{"formula": "clean p(2×2)-reconstructed Si₀.₅Ge₀.₅(100) surface with asymmetric dimers", "case": "Si atom (bonded to H and 3 C) of intact adsorbed SiHMe3, areal coverage of 0.82 per square nanometer", "xc": "r2SCAN on r2SCAN+rVV10 geometries", "remark": "one random arrangement of the alloy", "ground-state Bader charge of Si [e]": 2.72}
{"formula": "reactant complex of the gas-phase oxidative addition Ir(hfac)(CO) + CH3OH → IrH(CH3O)(hfac)(CO)", "case": "singlet; hfac: hexafluoroacetylacetonate", "xc": "PW6B95-D3(BJ)//ωB97X-D3(BJ)", "remark": "not checked against measurements", "relative enthalpy ΔH at 298 K (isolated reactants taken as zero) [kJ mol⁻¹]": -148.2}